Calculated properties

formula & symmetry & system & functional & remark & result \\
\hline
zinc blende GaAs & F$\bar{4}$3m, #216 & vacancy-Be pair (V$_{\mathrm{As}}$–Be$_{\mathrm{Ga}}$), charge 0, Cs symmetry, local vibrational mode: the 3rd highest of 3 & RPBE at r2SCAN's lattice & - & harmonic vibrational frequency (64-site supercell, single k-point) 294 cm^-1 \\
α-quartz SiO$_2$(0001) with 9.7 geminal silanols per nm² & - & band of the umbrella of CH3 bonded to Si (3 modes per cell) at the reacting site after the step O-H* + SiMe3(NMe2) → O-SiMe3* + HNMe2, supercell cross-section 1.4 nm² & GGA-PBEsol & such values missed their lab check in r2SCAN+rVV10; the product may have lower forms & intensity-weighted mean harmonic frequency 1210 cm^-1 \\
clean Ru(0001) & - & band of the skeletal bend at CH bonded to two C and Ru (mixed with the Ru-C stretch of CH bonded to two C and Ru; the lower in wavenumber of 2 such; 2 modes per cell) at the reacting site before the step C5H5* + H* → CpH (earlier: CpH dissociates at a bond to H), supercell cross-section 1.0 nm² & GGA-PBEsol & such values missed their lab check in r2SCAN+rVV10 & intensity-weighted mean harmonic frequency 603 cm^-1 \\
θ_O = 0.5 ML on Mo(110), threefold hollow sites, (2×1) & - & band of the symmetric Mo-N stretch of NH2 bonded to two Mo (one mode per cell) at the reacting site after the step NH3 → NH2* + H* (NH3 dissociates at a bond to H), supercell cross-section 1.1 nm² & rev-vdW-DF2 & such values missed their lab check in r2SCAN+rVV10; the product may have lower forms & harmonic vibrational wavenumber ν̃ 509 cm^-1 \\
pristine (0001) facet of alpha-Al$_2$O$_3$ & - & band of the Hf-O stretch of O bonded to Al and Hf (mixed with the antisymmetric Al-O stretch of O bonded to three Al and Hf; Al-O stretch of O bonded to three Al and Hf; one mode per cell) at the reacting site after the step HfCl3* → HfCl2* + Cl* (earlier: HfCl4 dissociates at its bond to Cl), supercell cross-section 1.4 nm² & rev-vdW-DF2 & such values missed their lab check in r2SCAN+rVV10; other bonds also changed, which the equation doesn't show; the product may have lower forms; less sure, as it couples to atoms that were held & harmonic vibrational wavenumber ν̃ 656 cm^-1 \\
2H-AlN & - & N-Ga pair (N$_{\mathrm{i}}$–Ga$_{\mathrm{Al}}$), charge -3, C1 but nearly Cs symmetry, local vibrational mode: the only one found about its light atoms, mainly a stretch of Al-N & PBEsol at r2SCAN's lattice & - & ω$_{harm}$ 936 cm^-1 \\
A-type La$_2$O$_3$ & - & H-Si pair (H$_{\mathrm{i}}$–Si$_{\mathrm{La}}$), charge -2, C1 symmetry, local vibrational mode: the highest of 5 & HSE06 at r2SCAN's lattice & the structure may be metastable in r2SCAN & ω$_{harm}$ 1087 cm^-1 \\
3C-SiC & F$\bar{4}$3m, #216 & C-C pair (C$_{\mathrm{Si}}$–C$_{\mathrm{Si}}$), 3C polytype, charge +1, Cs symmetry, local vibrational mode: the highest of 5 & PBEsol at r2SCAN's lattice & may lie within the host's longitudinal optical band & ω$_{harm}$ 994 cm^-1 \\
H/Si(100)-(2×1) at 1 ML coverage (one H on each dimerized Si) & - & band of the bend of SiH bonded to three Si (6 modes per cell) at the reacting site before the step Si-H* + CoCp2 → Si-C5H5* + CoH(C5H5), supercell cross-section 1.2 nm² & GGA-PBEsol & - & intensity-weighted mean harmonic frequency 582 cm^-1 \\
amorphous InGaZnO$_4$ with 6.9 OH/nm² & - & band of the bend of OH bonded to Ga and In (the lower in wavenumber of 2 such; one mode per cell) at the reacting site before the step O-MoO2Cl* + H2O → O-MoO2(OH)* + HCl (earlier: MoO2Cl2 binds at O-H and loses Cl as HCl), supercell cross-section 1.2 nm² & GGA-PBEsol & such values missed their lab check in r2SCAN+rVV10; one small patch, and a learned potential made the glass & harmonic vibrational wavenumber ν̃ 720 cm^-1 \\
β-Si$_3$N$_4$(0001) with surface densities of 6.0 nm⁻² for NH$_2$ and 6.0 nm⁻² for NH & - & band of the antisymmetric N-H stretch of NH2 bonded to Si (one mode per cell) at the reacting site after the step N-H* + HfBr4 → N-HfBr3* + HBr, supercell cross-section 1.5 nm² & r2SCAN+rVV10 & such values missed their lab check in r2SCAN+rVV10; the product may have lower forms & harmonic vibrational wavenumber ν̃ 3588 cm^-1; anharmonic vibrational frequency in the Morse approximation 3430 cm^-1; ν̃_harm with H replaced by ²H 2644 cm^-1 \\
diamond-cubic Ge & Fd$\bar{3}$m, #227 & vacancy-N pair (V$_{\mathrm{Ge}}$–N$_{\mathrm{Ge}}$), at the measured lattice, charge -3, C3v symmetry, local vibrational mode: the only one, 2-fold degenerate & GGA-PBEsol & - & harmonic vibrational frequency (64-site supercell, single k-point) 532 cm^-1 \\
hydroxylated ($\bar{1}$11)-oriented monoclinic HfO$_2$ surface with 2.3 × 10¹⁴ terminal and 2.3 × 10¹⁴ bridging OH per cm² & - & band of the bend of OH bonded to two Hf (the 6th highest in wavenumber of 7 such; 2 modes per cell) at the reacting site before the step O-H* + O-Hf(OH)3* → (O)2Hf(OH)2* + H2O (earlier: HfCl4 binds at O-H and loses Cl as HCl, then H2O replaces the grafted group's Cl with OH, releasing HCl (three times)), supercell cross-section 1.3 nm² & GGA-PBEsol & such values missed their lab check in r2SCAN+rVV10 & intensity-weighted mean harmonic frequency 631 cm^-1 \\
cubic Y$_2$O$_3$ & - & H-Si pair (H$_{\mathrm{i}}$–Si$_{\mathrm{Y}}$), charge +2, C1 symmetry, local vibrational mode: the 3rd highest of 7, a bend or wag of H across its bond to O & RPBE at r2SCAN's lattice & - & ω$_{harm}$ 897 cm^-1 \\
MgO & Fm$\bar{3}$m, #225 & B-Al pair (B$_{\mathrm{Mg}}$–Al$_{\mathrm{Mg}}$), charge +2, Cs symmetry, local vibrational mode: the 2nd highest of 4 & PBEsol at r2SCAN's lattice & its lab check passed, but had no case like this & harmonic vibrational frequency (78-site supercell, single k-point) 1131 cm^-1 \\
clean Ir(111) & - & band of the bend of CH bonded to two C and Pt (mixed with the C-C stretch of CH bonded to two C and Pt; the 2nd highest in wavenumber of 4 such; one mode per cell) at the reacting site after the step Pt(MeCp)Me3 → C9H15Pt* + H* (Pt(MeCp)Me3 dissociates at a C-H bond of the ring's methyl), supercell cross-section 1.0 nm² & GGA-PBEsol & such values missed their lab check in r2SCAN+rVV10; the product may have lower forms & harmonic vibrational wavenumber ν̃ 1035 cm^-1 \\